Calculated properties

HSE predicts that the ScRh2Si2 (100) surface (I4/mmm, No. 139) (7.9 Å thick layer) has an electronic DOS in a window of about ±0.2 eV centered on the Fermi energy of 0.317 states/eV per atom.

rVV10 gives I incorporated on the Se sublattice (I_{Se}) in tetradymite-type Bi2Se2Te (substituted fraction x = 1/14) (remark: doubtful) an energy of substitution of -0.16 eV.

r²SCAN gives the NbPdSi (010) surface (Pnma, No. 62) (7.5 Å thick layer) an electronic DOS in a window of about ±0.2 eV centered on the Fermi energy of 0.701 states/eV per atom.

rev-vdW-DF2 predicts that the scandium monosulphide (10-10) surface (P6_3/mmc, No. 194) (12.3 Å thick layer) (remark: doubtful: it includes the strain energy of another functional's geometry) has a surface formation energy of 1.16 J/m².

GGA-PBEsol gives Mg4Zn3O7 (Imm2, No. 44) a bulk modulus of 170 GPa.

r²SCAN predicts that neutral Cr on the P site (Cr_{P}) (6-fold site) in MgCr6P4 (P-6m2, No. 187) (supercell size: 33 atoms) (remark: doubtful) has an electronic DOS in a window of about ±0.4 eV centered on the Fermi energy of 0.741 states/eV per atom, a spin polarisation of the electronic states near the Fermi level of 6.91 %, a total spin moment per cell of 21.56 μ_B and a maximum site-projected spin moment of 2.000 μ_B.

HSE gives Pd substituting for Pt (5-fold site) in LaPt2Ga (Pnma) (1 in 16) an energy of substitution of 0.29 eV.

DFT-LDA predicts that Al2AsSb (P3m1) (remark: doubtful: it includes the strain energy of another functional's geometry) has a heat of formation of -0.26 eV per atom.

r²SCAN gives Fe incorporated on the Ge sublattice (Fe_{Ge}) (4-fold site) in trigermanium tetranitride (I4_1/amd, No. 141) (substituted fraction x = 1/12) a lattice parameter a of 5.822 Å, a cell length c of 8.253 Å, a ⟨d⟩ from the doped site to its 4 NNs of 1.922 Å and a volume change per atom of 0.620 %.

HSE predicts that In incorporated on the Si sublattice (In_{Si}) in ordered Ge0.5Si0.5O2 (I-4, No. 82) (x_In = 20%) has a calculated largest energy gap near the Fermi level of 5.057 eV, a calculated HOMO-LUMO gap of 0.631 eV, a total spin moment per cell of 1 μ_B and a maximum site-projected spin moment of 0.185 μ_B.

HISS predicts that the Hf2PdAu3 (110) surface (P4mm, No. 99) (9.9 Å thick layer) (remark: doubtful: it includes the strain energy of another functional's geometry) has a surface formation energy of 1.59 J/m².

r²SCAN gives the (110) surface of LaScGa2 (Fm-3m) (5.0 Å film) a WF of 2.92 eV.

HSEsol predicts that a (11-20) slab of MgSc2Au4In (slab thickness ca. 12 Å, Miller indices {110} in the underlying cubic lattice, Al substitution at the outermost In positions) has a WF of 4.04 eV.

r²SCAN gives the Li2CaAg2As2 (10-11) surface (R-3m, No. 166) (7.5 Å thick layer) an EA of 3.07 eV.

r²SCAN predicts that the (110) surface of Ti4WMn5 (P4/mmm) (8.3 Å film) (remark: doubtful) has a WF of 4.68 eV.

r²SCAN predicts that the (110) surface of Cd2Mn3O8 (C2/m) (5.0 Å film) (remark: not the ground state) has a surface formation energy of 1.21 J/m².

TASK gives Pb3SSe2 (P2_1/m, No. 11) a calculated largest energy gap near the Fermi level of 1.382 eV and a calculated HOMO-LUMO gap of 1.382 eV.

r2SCAN+D4 predicts that the Ca2LuSbO6 (11-20) surface (R-3, No. 148) (8.6 Å thick layer) (remark: doubtful: it includes the strain energy of another functional's geometry) has a surface formation energy of 1.49 J/m².

r²SCAN gives a neutral missing Ba atom (V_{Ba}) in Na16Ba6N (Im-3m, No. 229) (supercell size: 46 atoms) a mean outward relaxation of the nearest neighbours around the defect of 0.419 Å and a maximum host-atom displacement of 0.419 Å.

r2SCAN+D3(BJ)-ATM predicts that neutral N on the Zn site (N_{Zn}) in Ti3ZnN (P6_3/mmc, No. 194) (pure-element reservoirs, 30-atom supercell) has a defect formation energy of 0.62 eV.

HSE predicts that ordered Cd0.5Hg0.5S0.25Te0.75 (R3m, No. 160) (remark: doubtful: it includes the strain energy of another functional's geometry) has a heat of formation of -0.41 eV per atom.

r²SCAN gives a neutral Al vacancy (next to 10 Al and 4 Cr) in CrAl2 (Cmcm) (48-atom cell, Cr-rich) a defect formation energy of 0.65 eV.

GGA-PBEsol gives Sb substituting for Ir in Ba2Ir3O9 (I23) (1 in 6) an electronic DOS in a window of about ±0.4 eV centered on the Fermi energy of 0.482 states/eV per atom.

r2SCAN+D3(BJ)-ATM gives As substituting for S in KScS2 (R-3m) (1 in 14) an energy of substitution of 3.64 eV.

r²SCAN predicts that Fe4CoNi7 (P-1) has a lattice parameter a of 4.357 Å, a b of 4.972 Å and a cell length c of 6.546 Å.

DFT-LDA predicts that the Au6Cu7 (10-11) surface (R-3m, No. 166) (8.4 Å thick layer) (remark: doubtful: it includes the strain energy of another functional's geometry) has a surface formation energy of 1.81 J/m².

HSE gives the GaAl2AsSb2 (010) surface (Cm, No. 8) (6.4 Å thick layer) a calculated Eg (direct) of 1.029 eV.

DD-r2SCANH gives As incorporated on the N sublattice (As_{N}) in PNO (Cc, No. 9) (x_As = 6.25%) a calculated largest energy gap near the Fermi level of 6.266 eV and a calculated HOMO-LUMO gap of 6.266 eV.

HSE gives a neutral missing B atom (V_{B}) in Ni7B3 (P6_3mc, No. 186) (40-site supercell, μ_Ni at the Ni-rich limit) (remark: doubtful: it includes the strain energy of another functional's geometry) a defect formation energy of 0.93 eV.

r²SCAN gives neutral Ga on the Zn site (Ga_{Zn}) in Mg6ZnGa (C2/m, No. 12) (supercell size: 32 atoms) an electronic DOS in a window of about ±0.4 eV centered on the Fermi energy of 0.369 states/eV per atom.

DFT-LDA predicts that S incorporated on the O sublattice (S_{O}) (next to 1 Cd and 3 Zn) in CdZn5O6 (C222, No. 21) (substituted fraction x = 1/12) has a calculated largest energy gap near the Fermi level of 0.217 eV and a calculated HOMO-LUMO gap of 0.217 eV.

MACE-MPA-0 (machine-learned potential) predicts that a neutral Cs vacancy in Cs2CaSe2 (C2/c) (30-atom cell, from the pure elements) has a defect formation energy of 1.39 eV.